formula, space group, case, functional, remark, avg. in-plane stress (+ = tension) [GPa]
CoNiB₂, Amm2, "+3% biaxial strain in the (001) plane, other dimensions held", PBEsol, doubtful, 17.11
ordered Ge₁.₅Si₁.₅N₄, P-6, -0.75% biaxial strain in the (0001) plane, PBEsol, -, -3.532
AlB₃N₄, C2/m, -1% biaxial strain in the (001) plane, rVV10, -, -5.895
Sn2Si3Ge5, I-4m2, +2.4% biaxial strain in the (001) plane, PBEsol, -, 2.584
wurtzite GaN, P63mc, +1.2% biaxial strain in the (11-20) plane, PBEsol, doubtful, 4.733
NaPb₃, P4/mmm, -2.25% biaxial strain in the (110) plane, r2SCAN+rVV10, -, -1.170
Nb₂O₅, Pmm2, -1.6% biaxial strain in the (010) plane, PBEsol, -, -7.852
ordered Ge₀.₇Si₀.₃, R3m, +3% biaxial strain in the (0001) plane, PBEsol, -, 4.694
LuSi₂NbO₈, I-4m2, "+3% biaxial strain in the (001) plane, other dimensions held", PBEsol, -, 11.52
Co2PtPd, P4mm, -1.2% biaxial strain in the (110) plane, EAM (force field), -, -2.519
monoclinic HfO₂, P2₁/c, +1.2% biaxial strain in the (001) plane, r2SCAN, -, 5.282
AgInCuSn, Pm, +1.2% biaxial strain in the (001) plane, PBEsol, doubtful, 1.011
cuprite Cu₂O, -, +2.4% biaxial strain in the (001) plane, RPBE, doubtful, 1.378
Ge₂Ga₂Te₅, P-3m1, "+2.4% biaxial strain in the (0001) plane, other dimensions held", r2SCAN+rVV10, -, 2.402
Sc₂TaVO₈, I-4, -2% biaxial strain in the (001) plane, r2SCAN, -, -8.979
fluorite-type CoSi₂, Fm-3m, +1.5% biaxial strain in the (001) plane, PBEsol, doubtful, 3.222
ordered Ge₀.₄₃₇₅Si₀.₅₆₂₅, Pm, +2.4% biaxial strain in the (010) plane, PBEsol, -, 4.239
Ta₅Cr₃Al₂C₆, P3m1, +1.5% biaxial strain in the (0001) plane, PBE, -, 5.575
Pb₃Sn₃S₅Se, Cm, "-4.5% biaxial strain in the (001) plane, other dimensions held", PBEsol, -, -8.071
ordered Ge₀.₄Si₀.₆, Cm, "-3% biaxial strain in the (010) plane, other dimensions held", PBEsol, -, -7.162
MgCd₅S₃Te₃, Pm, +2.4% biaxial strain in the (001) plane, PBE, -, 1.762
ordered Cd₀.₂₅Zn₀.₇₅O, Cm, "+3.6% biaxial strain in the (001) plane, other dimensions held", PBEsol, -, 8.794
BaZnOSe, Pm, +3% biaxial strain in the (001) plane, PBE, -, 1.585
Zr₃N₂O₃, Cmc2₁, "-2.25% biaxial strain in the (001) plane, other dimensions held", r2SCAN, -, -11.49
TlTe, I4/mcm, -2% biaxial strain in the (100) plane, PBE, -, -0.924
spinel CdIn₂O₄, Fd-3m, +2.4% biaxial strain in the (001) plane, PBE, -, 3.058
Y₃In₅N₈, Cmm2, "+2.4% biaxial strain in the (001) plane, other dimensions held", LDA, -, 9.499
6H-RbMgF₃, -, "+2.4% biaxial strain in the (0001) plane, other dimensions held", PBEsol, -, 3.055
α-MoB, -, "-2.4% biaxial strain in the (001) plane, other dimensions held", LDA, -, -22.18
Ge₂SiN₄, Pm, +3% biaxial strain in the (001) plane, PBEsol, -, 10.51
Ga₆TeS₂Se₃, P321, -2.4% biaxial strain in the (0001) plane, PBE+D3(BJ), -, -2.960
Fe₂PtNi, Pmmm, +3% biaxial strain in the (001) plane, LDA, doubtful, 12.97